formula; symmetry; system; functional; result
trigonal TaPtSe3Te; P3m1; -; WC; density of electronic states g(E) within roughly 0.4 eV on either side of the Fermi level 0.363 states/eV per atom
rhombohedral NbS2; R3m; -; rVV10; density of electronic states g(E) within roughly 0.4 eV on either side of the Fermi level 0.611 states/eV per atom
tetragonal Hf2CuPd; P4mm; 1/1 superlattice; HSE06; density of electronic states g(E) within roughly 0.4 eV on either side of the Fermi level 0.414 states/eV per atom
tetragonal Ca2SnPbAsP; P4mm; 1/1 superlattice; LDA; "density of electronic states g(E) within roughly 0.4 eV on either side of the Fermi level 0.246 states/eV per atom; Hill-averaged shear modulus GH 28.93 GPa; polycrystalline Young's modulus (Hill) 72.70 GPa; stiffness matrix element C11 87.47 GPa; stiffness matrix element C12 53.79 GPa; stiffness matrix element C13 16.84 GPa"